- amorphous In-Zn-O with In:Zn = 5:1, In atom (bonded to 5 O at 2.05 to 2.26 Å), pristine structure from quench run 2: LAK on r²SCAN geometries (remark: such values missed their lab check, which had only other elements; a learned potential made the glass) ¹¹⁵In quadrupole coupling C_Q (eQV_zz/h) -155 MHz
- reduced-density amorphous InGaZnO<sub>4</sub> (ρ = 5.53 g cm⁻³), In atom (bonded to 5 O at 2.04 to 2.21 Å), pristine structure from quench run 7: HSE06 on r²SCAN geometries (remark: such values missed their lab check, which had only other elements; a learned potential made the glass) ¹¹⁵In quadrupole coupling C_Q (eQV_zz/h) 275 MHz
- amorphous In-Ga-O with In:Ga = 3:1, In atom (bonded to 5 O and 1 H; to 5 O without the defect; 1.92 Å from the defect) at interstitial H (charge -1; as H on metal; nearest metals In at 1.8 Å, In at 1.9 Å, Ga at 2.8 Å, Ga at 3.2 Å and In at 3.5 Å): LAK on r²SCAN geometries (remark: such values missed their lab check, which had only other elements; a learned potential made the glass; usually not the lowest form at this charge) ¹¹⁵In quadrupole coupling C_Q (eQV_zz/h) 302 MHz
- amorphous In-Ga-Zn oxide (In:Ga:Zn = 3:1:2), In atom (bonded to 6 O; 3.72 Å from the defect) at an O vacancy holding one H (charge +1; as H on metal; the missing O was bonded to 3 In; nearest metals In at 2.0 Å, In at 2.3 Å, In at 2.5 Å, Zn at 3.6 Å and In at 3.7 Å): LAK on r²SCAN geometries (remark: such values missed their lab check, which had only other elements; a learned potential made the glass) ¹¹⁵In quadrupole coupling C_Q (eQV_zz/h) -231 MHz
- amorphous In2O3, In atom (bonded to 5 O; 2.69 Å from the defect) at interstitial H (charge +1; as a hydroxyl; nearest metals In at 2.5 Å, In at 2.5 Å, In at 2.7 Å, In at 2.8 Å and In at 2.9 Å): DFT-r2SCAN (remark: such values missed their lab check, which had only other elements; a learned potential made the glass; the sign means little, as η is near 1) ¹¹⁵In quadrupole coupling C_Q (eQV_zz/h) 128 MHz, asymmetry parameter η of the electric field gradient tensor 0.93
- amorphous In-Ga-Zn oxide (In:Ga:Zn = 4:2:3), In atom (bonded to 6 O; 2.77 Å from the defect) at interstitial H (charge -1; as H on metal; nearest metals Ga at 1.8 Å, In at 1.8 Å, Zn at 2.5 Å, In at 2.8 Å and Ga at 2.8 Å): DFT-r2SCAN (remark: such values missed their lab check, which had only other elements; a learned potential made the glass; usually not the lowest form at this charge; the sign means little, as η is near 1) ¹¹⁵In quadrupole coupling C_Q (eQV_zz/h) 128 MHz, asymmetry parameter η of the electric field gradient tensor 0.93
- amorphous In-Ga-O with In:Ga = 2:1, In atom (bonded to 6 O at 2.09 to 2.46 Å), pristine structure from quench run 1: r²SCAN with semicore states (remark: such values missed their lab check, which had only other elements; a learned potential made the glass) ¹¹⁵In quadrupole coupling C_Q (eQV_zz/h) 307 MHz
- amorphous 5:1:6 indium-gallium-zinc oxide, In atom (bonded to 6 O at 2.08 to 2.33 Å) (the lower in coupling of 2 such), pristine structure from quench run 3: HSE06 on r²SCAN geometries (remark: such values missed their lab check, which had only other elements; a learned potential made the glass) ¹¹⁵In quadrupole coupling C_Q (eQV_zz/h) -253 MHz
- amorphous 3:1:1 indium-gallium-zinc oxide, In atom (bonded to 6 O at 2.06 to 2.31 Å), pristine structure from quench run 2: r²SCAN with semicore states (remark: such values missed their lab check, which had only other elements; a learned potential made the glass) ¹¹⁵In quadrupole coupling C_Q (eQV_zz/h) 98 MHz
- amorphous 1:1:4 indium-gallium-zinc oxide, In atom (bonded to 6 O at 2.07 to 2.33 Å), pristine structure from quench run 4: DFT-r2SCAN (remark: such values missed their lab check, which had only other elements; a learned potential made the glass) ¹¹⁵In quadrupole coupling C_Q (eQV_zz/h) 87 MHz, asymmetry parameter η of the electric field gradient tensor 0.21
- amorphous In-Ga-Zn oxide (In:Ga:Zn = 4:1:1), In atom (bonded to 5 O; 3.89 Å from the defect) at an O vacancy (charge 0; the missing O was bonded to 3 In; nearest metals In at 1.5 Å, In at 1.9 Å, In at 2.9 Å, In at 3.5 Å and In at 3.7 Å): DFT-r2SCAN (remark: such values missed their lab check, which had only other elements; a learned potential made the glass; the structure isn't a minimum in HSE06) ¹¹⁵In quadrupole coupling C_Q (eQV_zz/h) -255 MHz, asymmetry parameter η of the electric field gradient tensor 0.52
- amorphous 2:2:1 indium-gallium-zinc oxide, In atom (with a share of the trapped electrons; neighbours O at 2.06, 2.13 and 2.32 Å; nearest metal In at 2.83 Å; 2.84 Å from the defect) at interstitial H (charge -1; as a hydroxyl; nearest metals Ga at 2.4 Å, Zn at 2.4 Å, Ga at 2.6 Å, In at 2.8 Å and Zn at 2.9 Å): HSE06 on r²SCAN geometries (remark: such values missed their lab check, which had only other elements; a learned potential made the glass; it may ionize in a larger cell; metals trap two of the electrons, and in HSE06 such forms are almost never as stable as charge +1) ¹¹⁵In quadrupole coupling C_Q (eQV_zz/h) -376 MHz, asymmetry parameter η of the electric field gradient tensor 0.81